Computed values

| Compound | Space group | Method | Remark | Result |
|---|---|---|---|---|
| In6Se7 | P21/m | HSE06+SOC | - | undoped carriers of each sign (300 K) 1.3e+16 per cm³; undoped carriers of each sign (600 K) 8.4e+17 per cm³; undoped carriers of each sign (900 K) 5.1e+18 per cm³ |
| orthorhombic Sr2MgBi2 | Cmc21 | r2SCAN+SOC | The undoped crystal's own electrons and holes change the coefficient by 10 μV/K or more up to 10¹⁸ per cm³ at 600 K and up to 10¹⁹ at 900 K, and the second set's often at heavier doping and lower temperature too. Those values hang on the gap, and on giving electrons and holes the same relaxation time. r2SCAN usually makes a gap too narrow. HSE06 gives these bands a gap of 0.47 eV | undoped carriers of each sign (300 K) 2.2e+14 per cm³; undoped carriers of each sign (600 K) 1.3e+17 per cm³; undoped carriers of each sign (900 K) 1.6e+18 per cm³ |
| Cd2SeS | I-42d | r2SCAN+SOC | - | undoped carriers of each sign (900 K) 1.4e+16 per cm³ |
| orthorhombic AlPSe2S2 | P222 | r2SCAN+SOC | - | undoped carriers of each sign (900 K) 2.4e+15 per cm³ |
| MgAs4 | P41212 | HSE06+SOC | - | undoped carriers of each sign (900 K) 3.4e+16 per cm³ |
| CsSb2S4 | P-1 | HSE06+SOC | - | undoped carriers of each sign (900 K) 8.9e+14 per cm³ |
| trigonal ordered InSe0.5S0.5 | P3m1 | HSE06+SOC | - | undoped carriers of each sign (600 K) 9.1e+14 per cm³; undoped carriers of each sign (900 K) 5.8e+16 per cm³ |
| Cu2CdSnTe3Se | Cm | r2SCAN+SOC | The undoped crystal's own electrons and holes change the coefficient by 10 μV/K or more up to 10¹⁹ per cm³ at 300 K, up to 10²⁰ at 600 K and up to 10²⁰ at 900 K, and the second set's often at heavier doping and lower temperature too. Those values, of which some even have their sign reversed, hang on the gap, and on giving electrons and holes the same relaxation time. r2SCAN usually makes a gap too narrow. HSE06 gives these bands a gap of 0.51 eV | undoped carriers of each sign (300 K) 2.8e+18 per cm³; undoped carriers of each sign (600 K) 1.2e+19 per cm³; undoped carriers of each sign (900 K) 3e+19 per cm³ |
| B2 TiOs | - | HSE06+SOC | - | undoped carriers of each sign (300 K) 1.2e+21 per cm³; undoped carriers of each sign (600 K) 1.3e+21 per cm³; undoped carriers of each sign (900 K) 1.3e+21 per cm³ |
| cubic HoAl3 | Pm-3m | HSE06 | - | undoped carriers of each sign (300 K) 5.6e+21 per cm³; undoped carriers of each sign (600 K) 5.6e+21 per cm³; undoped carriers of each sign (900 K) 5.6e+21 per cm³ |
| B2 ZrRu | Pm-3m | r2SCAN+SOC | The undoped crystal's own electrons and holes change the coefficient by 10 μV/K or more up to 10²¹ per cm³ at 300 K, up to 10²¹ at 600 K and up to 10²¹ at 900 K, and the second set's often at heavier doping and lower temperature too. Those values hang on the overlap, and on giving electrons and holes the same relaxation time. HSE06 gives these bands no gap | undoped carriers of each sign (300 K) 3.2e+21 per cm³; undoped carriers of each sign (600 K) 3.3e+21 per cm³; undoped carriers of each sign (900 K) 3.3e+21 per cm³ |
| tetragonal Zr2RuPtSb2 | I-42d | HSE06+SOC | - | undoped carriers of each sign (900 K) 1.2e+16 per cm³ |
| rhombohedral K3MnCrO8 | R3m | r2SCAN+SOC | The undoped crystal's own electrons and holes change the coefficient by 10 μV/K or more up to 10¹⁹ per cm³ at 900 K, and the second set's often at heavier doping and lower temperature too. Those values hang on the gap, and on giving electrons and holes the same relaxation time. r2SCAN usually makes a gap too narrow. HSE06 gives these bands a gap of 2.05 eV | undoped carriers of each sign (600 K) 1e+17 per cm³; undoped carriers of each sign (900 K) 5.4e+18 per cm³ |
| Mg4GeSi | P4/mmm | HSE06+SOC | - | undoped carriers of each sign (300 K) 4.3e+15 per cm³; undoped carriers of each sign (600 K) 7.2e+17 per cm³; undoped carriers of each sign (900 K) 5.7e+18 per cm³ |
| monoclinic Y4Te3S4 | C2/m | r2SCAN+SOC | - | undoped carriers of each sign (900 K) 1.6e+16 per cm³ |
| tetragonal K5Te3 | I4/m | r2SCAN+SOC | The undoped crystal's own electrons and holes change the coefficient by 10 μV/K or more up to 10¹⁹ per cm³ at 300 K, up to 10²¹ at 600 K and up to 10²¹ at 900 K, and the second set's often at heavier doping and lower temperature too. Those values, of which some even have their sign reversed, hang on the gap, and on giving electrons and holes the same relaxation time. r2SCAN usually makes a gap too narrow. HSE06 gives these bands a gap of 0.75 eV; The holes are so heavy that they may hop rather than move in bands, which the calculation assumes | undoped carriers of each sign (300 K) 5e+17 per cm³; undoped carriers of each sign (600 K) 2.1e+19 per cm³; undoped carriers of each sign (900 K) 7.7e+19 per cm³ |